Mg2Y6C in C2/m, (001) facet, 22.7 Å film; v2-sregTM; density of states N(E) averaged over approximately EF ± 0.2 eV 1.178 states/eV per atom